Calculated properties

formula & symmetry & system & method & vacuum work function [eV] \\
\hline
magnesium molybdenum cobalt germanide (MgMo3Co4Ge4) & I-42m, No. 121 & (101) surface, without spin polarization & r2SCAN+rVV10 & 4.36 \\